Simulation summary

r2SCAN+rVV10 run on Al-doped 180° (010) domain wall (Al on the Hf site) in the polar orthorhombic Pca2_1 phase of HfO₂, tetragonal-preserving, in-register wall, -1% biaxial strain normal to the polar direction, q=-1, defect at (0, 0, 0) in non-polar parent coordinates, wall area per defect 53 Å² finished: minimum bond length at Al in the minimum-energy configuration at the domain wall = 1.82 Å, Bader atomic charge of Al in the minimum-energy configuration at the domain wall = 2.59 e, shortest Al bond length in the preferred domain = 1.85 Å, net Bader charge of Al in the lower-energy domain = 2.59 e